Simulation summary

Task: estimate the r2SCAN with HSE06 band edges result for chromium replacing aluminum (Cr_Al) in B3 AlP (in the growth that favours it most, with chemical potentials relative to the elements of -0.21 eV for Cr and -0.64 eV for Al) (remark: not checked against measurements).
Answer: formation energy with Fermi level at valence band top (charge +1) 0.68 eV, formation energy with Fermi level at valence band top (charge 0) 1.53 eV, formation energy with Fermi level at valence band top (charge -1) 3.19 eV, formation energy with Fermi level at valence band top (charge -2) 5.79 eV and formation energy with Fermi level in mid gap 1.53 eV

Task: estimate the PBEsol result for zincblende AlN with 16.7% Lu cation substitution (stress-free, one quasi-random Al40Lu8N48 cell) (remark: not checked against measurements).
Answer: lattice constant a 4.493 Å

Task: estimate the r2SCAN on r2SCAN+rVV10 geometries result for a C atom (bonded to 2 O and C) of intact adsorbed CF3COOH on (0001)-oriented α-Al2O3 with its surface hydroxylated to 15.3 bridging OH per nm² (coverage 0.73 per nm²) (remark: partly dissociated, with a bond stretched by over 18%).
Answer: Bader charge of C (ground state) 1.78 e

Task: estimate the RPBE//rev-vdW-DF2 result for Ti(N(CH3)2)2Cl adsorbed on Si-terminated C49-TiSi2(021) (axes a < c < b) (remark: the same calculation in rev-vdW-DF2 missed its lab check).
Answer: formation energy (against Ti(s), CH4(g), NH3(g), HCl(g) and H2(g)) 2.06 eV

Q: What does HSE06 (relaxed in HSE06) give for missing oxygen atom in amorphous In-Zn oxide with an In-to-Zn atomic ratio of 5:1 (Fermi level at the conduction band minimum, against ½O2) (remark: a learned potential made the glass; not checked against measurements)?
A: The standard deviation over samples of the lowest formation energy plus long-range migration barrier (charge +2) is 0.28 eV.

Task: estimate the transition-state theory on ωB97M-V//PBE0-D3(BJ) result for the gas-phase reaction SnCl3(NEtMe) → SnHCl3 + MeN=CHMe (remark: not checked against measurements).
Answer: log10 of the high-pressure rate constant in s⁻¹ (200 °C) -11.5, log10 of the high-pressure rate constant in s⁻¹ (300 °C) -7.1 and log10 of the high-pressure rate constant in s⁻¹ (400 °C) -4.1

Task: estimate the B2GP-PLYP-D3(BJ)//ωB97X-D3(BJ) result for the gas-phase dissociative ionization e⁻ + SeH(NHMe) → Se(NHMe)⁺ + H + 2 e⁻ (remark: not checked against measurements).
Answer: thermochemical threshold energy at 0 K 10.67 eV

Q: What does transition-state theory on optB88-vdW//r2SCAN+rVV10 give for the reaction O-H* + MoCp2H2 → O-MoH(C5H5)2* + H2 (MoCp2H2 = bis(cyclopentadienyl)dihydridomolybdenum) on methylated amorphous SiO2 (a model of SiOCH), with 2.8 Si-CH3 and 1.4 OH per nm² (1.45 nm² cell, gas at 10 Pa) (remark: r2SCAN+rVV10 missed its lab check on sticking probabilities; one patch of a glass that a learned potential made; the slab may have a lower form; with estimated vibrations)?
A: The log10 of the net rate per site in s⁻¹, ignoring competing reactions (150 °C) is -9.5, the log10 of the net rate per site in s⁻¹, ignoring competing reactions (250 °C) is -7.9, the log10 of the net rate per site in s⁻¹, ignoring competing reactions (350 °C) is -6.7 and the log10 of the net rate per site in s⁻¹, ignoring competing reactions (450 °C) is -5.9.

Q: What does r2SCAN+rVV10//rev-vdW-DF2 give for IrF6* + SiI3* → IrF5* + SiFI3* on the Si-terminated IrSi(011) surface (b < a < c) (remark: this method puts whole depositions too far uphill)?
A: The reaction energy (each species adsorbed separately) is -0.95 eV.

Task: estimate the r2SCAN+rVV10 result for a free-standing (011) film of 8 cation layers cut from monoclinic (P21/c) HfO2 (at +3% biaxial strain, bare) (remark: the same calculation in HSE06 missed its lab check; the k-mesh can miss a band edge).
Answer: ionisation energy (from the bulk band edge, mean of both faces) 6.26 eV

Q: What does r2SCAN+rVV10 give for wurtzite AlN with oxygen substituted on 6.25% of anion sites and a compensating cation-vacancy concentration of 2.08% of cation sites ((0001) film at +3% biaxial strain, Al47N45O3 cell) (remark: this method missed its lab check)?
A: The optical permittivity perpendicular to c is 4.17 and the optical permittivity along c is 4.30.

Q: What does r2SCAN+rVV10 give for the 180° domain wall on (010) in polar orthorhombic (Pca21) ZrO2 (with the tetragonal pattern kept and the polar layers in register, strained across the polar axis by 0% along a and -3% along b)?
A: The mean bond length of Zr (inside a domain) is 2.149 Å, the mean bond length of Zr (at the wall) is 2.167 Å and the mean bond length of Zr (at the moving wall's transition state) is 2.189 Å.